r2SCAN with HSE06 band edges gives vanadium on the La site in rhombohedral lanthanum oxyfluoride (space group R-3m, no. 166) a (2+/+) thermodynamic transition level above the valence band edge of 2.89 eV, a (2+/+) thermodynamic transition level below the conduction band edge of 2.96 eV, a (+/0) thermodynamic transition level above the valence band edge of 3.40 eV and a (+/0) thermodynamic transition level below the conduction band edge of 2.45 eV. r2SCAN with spin–orbit coupling predicts that 2H-LiNbS2 (remark: The undoped crystal's own electrons and holes change the coefficient by 10 μV/K or more up to 10¹⁸ per cm³ at 900 K, and the second set's often at heavier doping and lower temperature too. Those values hang on the gap, and on giving electrons and holes the same relaxation time. r2SCAN usually makes a gap too narrow. HSE06 gives these bands a gap of 1.14 eV) has a thermoelectric power of the undoped crystal parallel to the c axis at 600 K of -167 μV K⁻¹. r²SCAN gives Pd9Pt2Au (space group P4/mmm, no. 123) an electric field gradient Vzz at Au of 2.02 ×10²¹ V/m², a η of the EFG at Au of 0.00, an unsigned quadrupole coupling constant (QCC) of Au of 26.7 MHz and a highest pure quadrupole resonance frequency of gold of 13.3 MHz. r²SCAN predicts that SrAu4 (space group C2/m) has an unsigned quadrupole coupling constant (QCC) of Au of 210 MHz and a highest pure quadrupole resonance frequency of gold of 110 MHz. r2SCAN with HSE06 band edges gives Ba on K's site in K4SnO4 (space group P-1) (site 2i at 0.26 0.91 0.33, in the growth that favours it most) (remark: further charges may be stable) an energy of defect formation with the Fermi level at the gap centre of -0.76 eV. r²SCAN gives Sr2AuZn3 (space group Fmmm, no. 69) an electric field gradient Vzz at Au of 26.5 ×10²¹ V/m², a η of the EFG at Au of 0.05, an unsigned quadrupole coupling constant (QCC) of Au of 351 MHz and a highest pure quadrupole resonance frequency of gold of 176 MHz. r²SCAN gives Ba2SrIrO6 (space group Fm-3m, no. 225) a Curie–Weiss temperature of -279 K. GW (G0W0@r2SCAN) gives AgZnInTe3 (space group Cm) a theoretical energy band gap of 1.21 eV. r2SCAN+rVV10 and r2SCAN gives ThTe3 (thorium tritelluride) (space group P2_1/m, no. 11) a h⁺ polaron eff. mass of 0.99 m_0. r²SCAN gives Sr2RuPtIn4 (space group Amm2, no. 38) a η of the EFG at Ru of 0.45, an electric field gradient Vzz at Pt of 16.5 ×10²¹ V/m² and a η of the EFG at Pt of 0.29. r2SCAN with spin–orbit coupling gives tetradymite-type Sb2Te2Se (remark: The undoped crystal's own electrons and holes change the coefficient by 10 μV/K or more up to 10¹⁸ per cm³ at 300 K, up to 10¹⁹ at 600 K and up to 10²⁰ at 900 K, and the second set's often at heavier doping and lower temperature too. Those values hang on the gap, and on giving electrons and holes the same relaxation time. r2SCAN usually makes a gap too narrow. HSE06 gives these bands a gap of 0.03 eV) an intrinsic Seebeck coefficient at 600 K of 3 μV K⁻¹ and an intrinsic Seebeck coefficient at 900 K of 16 μV K⁻¹. r²SCAN predicts that the 193Ir Mössbauer spectrum of BaIrIn3 (space group Pnma, no. 62) has a nuclear quadrupole splitting of Ir of -0.34 mm/s, an electric field gradient Vzz at Ir of -2.02 ×10²¹ V/m² and a η of the EFG at Ir of 0.73. r²SCAN predicts that Mg3PtCu2 (space group P-3m1, no. 164) has an electric field gradient Vzz at Pt of -1.42 ×10²¹ V/m² and a η of the EFG at Pt of 0.00. r²SCAN predicts that the 193Ir Mössbauer spectrum of FeCoRhIr (space group Pmmm, no. 47) has a nuclear quadrupole splitting of Ir of 1.55 mm/s, an electric field gradient Vzz at Ir of 9.91 ×10²¹ V/m² and a η of the EFG at Ir of 0.28. r2SCAN+rVV10 predicts that the 193Ir Mössbauer spectrum of IrTe2S6 (space group C2/m, no. 12) has a nuclear quadrupole splitting of Ir of 0.95 mm/s, an electric field gradient Vzz at Ir of 5.46 ×10²¹ V/m² and a η of the EFG at Ir of 0.91. HSE predicts that a Pd_{Ge} center in zinc-blende GeSi has a (0/-) thermodynamic transition level above the valence band edge of 0.76 eV and a (0/-) thermodynamic transition level below the conduction band edge of 0.34 eV. r²SCAN gives VPdPt (space group Cmcm, no. 63) a η of the EFG at V of 0.09. r²SCAN predicts that PdV4S8 (space group I-4m2, no. 119) has a ρ × λ (worst axis) of 99.7 ×10⁻¹⁶ Ω m² and a spin polarization of the current of -68 %. HSE06 with spin–orbit coupling gives holes in CaHfS3 (space group Pnma) a maximum S²σ/τ at 600 K of 23 ×10¹⁰ W/(m K² s) and a maximum S²σ/τ at 900 K of 37 ×10¹⁰ W/(m K² s). HSE predicts that a V_{Sb} center in In2AlSb3 (space group I-4m2, no. 119) (Wyckoff 2c, x = 0, y = 0.5, z = 0.25) has a (+/-) thermodynamic transition level above the valence band edge of 0.45 eV and a (+/-) thermodynamic transition level below the conduction band edge of 0.49 eV. HSE gives the N_{O}–Hf_{Al} pair in rhombohedral lanthanum aluminate (remark: Hf_Al–N_O(+4) has rearranged away from the named sites; Hf_Al–N_O(+4) may not be converged) a metastable (4+/3+) thermodynamic transition level above the valence band edge of 1.13 eV and a metastable (4+/3+) thermodynamic transition level below the conduction band edge of 4.33 eV. HSE gives interstitial Cr in zinc-blende InP (space group F-43m) (remark: further charges may be stable) a (2+/+) thermodynamic transition level above the valence band edge of 0.13 eV and a (2+/+) thermodynamic transition level below the conduction band edge of 1.28 eV. PBE+D3 predicts that MgCu2 Laves phase has an elastic stiffness coefficient c33 of 154 GPa, an elastic stiffness coefficient c44 of 54.7 GPa and an elastic stiffness coefficient c66 of 54.7 GPa. In the lab, MgCu2 (Fd-3m) shows a C44 of 42.3 GPa. r²SCAN predicts that the 193Ir Mössbauer spectrum of SrIrIn4 (space group Pmma, no. 51) has a nuclear quadrupole splitting of Ir of 0.23 mm/s, an electric field gradient Vzz at Ir of 1.32 ×10²¹ V/m² and a η of the EFG at Ir of 0.87. r²SCAN predicts that Y2SiO5 (space group P21/c) has an electron polaron effective mass of 4.5 m_0. r2SCAN+rVV10 predicts that PbSe (lead selenide) (space group P6_3/mmc, no. 194) has a N(EF) including spin-orbit coupling of 0.01 per eV per atom. r²SCAN predicts that the 197Au Mössbauer spectrum of Hf2AuSi2 (space group P4/mbm, no. 127) has a nuclear quadrupole splitting of Au of -0.66 mm/s, an electric field gradient Vzz at Au of -6.20 ×10²¹ V/m² and a η of the EFG at Au of 0.00. r²SCAN predicts that Rh2FeIn (space group P4/mmm, no. 123) has a stiffness coefficient c33 of 196 GPa. r²SCAN gives CsMn(CN)3 (space group Fm-3m, no. 225) a DOS at the Fermi level of 0.20 per eV per atom. r²SCAN gives Bi2CuO4 (copper bismuth oxide) (space group I4cm, no. 108) an rms vibrational amplitude of bismuth along a single axis at T = 0 K of 0.032 Å, an rms vibrational amplitude of copper along a single axis at T = 0 K of 0.040 Å and an rms vibrational amplitude of oxygen along a single axis at T = 0 K of 0.059 Å. r2SCAN+rVV10 shifted to the HSE06 gap predicts that K2BaBr6 (space group P-1) has a V-number of 5.9. HSE06 with a spin-orbit shift predicts that PtO2 on GeBi2Te4 has a theoretical band gap Eg of GeBi2Te4 of 0.532 eV and a theoretical band gap Eg of PtO2 of 3.463 eV.